Calculated properties

| Crystal | Symmetry | Functional | Remark | net spin moment [Bohr magnetons per atom] |
|---|---|---|---|---|
| LiCr(TeO3)2 | P3 | r²SCAN+U | the magnetic order is undecided | 0.10 |